{"compound": "platinum diffusion in bulk face-centered cubic rhodium", "method": "GGA-PBEsol", "remark": "the same calculation in r2SCAN missed its lab check", "migration barrier of the pair of substitutional Pt and a vacancy on Rh sites [eV]": 2.05}